{"compound": "MgOs2O6", "space_group": "C2/m", "method": "r2SCAN", "ΔHf [eV/atom]": -1.53}
{"compound": "SrZnSb3", "space_group": "C2/m", "method": "r2SCAN+rVV10", "D_calc [g/cm^3]": 6.03, "energy above the lowest-energy combination of other phases [meV atom⁻¹]": 4, "energy of cohesion [eV/atom]": 2.95, "electronic density of states at the Fermi level N(EF) [per eV per atom]": 0.08}
{"compound": "AgGeF3", "space_group": "R3m", "method": "r2SCAN", "D_calc [g/cm^3]": 4.65, "energy above the lowest-energy combination of other phases [meV atom⁻¹]": 76, "energy of cohesion [eV/atom]": 3.75}
{"compound": "LiScTe2", "space_group": "R-3m", "method": "r2SCAN", "K0 [GPa]": 37}
{"compound": "rocksalt zinc oxide", "method": "AFQMC on cohesion (against r2SCAN)", "auxiliary-field quantum Monte Carlo correction to the cohesive energy [eV/atom]": 0.05}
{"compound": "TiMnGe2", "space_group": "Pbam", "method": "r2SCAN", "ΔHf [eV/atom]": -0.40}
{"compound": "C40 VSi2", "space_group": "P6222", "method": "r2SCAN", "remark": "the magnetic order is undecided", "largest local moment [μ_B]": 0.18, "saturation magnetization [T]": 0.06, "abs((N_↑ − N_↓)/(N_↑ + N_↓)) at EF [%]": 16, "energy change from FM to the most stable non-FM ordering [meV per magnetic atom]": 1}
{"compound": "MnPtGa", "space_group": "F-43m", "method": "r2SCAN", "largest local moment [μ_B]": 3.99, "saturation magnetization [T]": 0.00, "abs((N_↑ − N_↓)/(N_↑ + N_↓)) at EF [%]": 0.00, "energy change from FM to the most stable non-FM ordering [meV per magnetic atom]": -134, "measured": "saturation moment per atom = 1.06 μB (C1_b half-Heusler)"}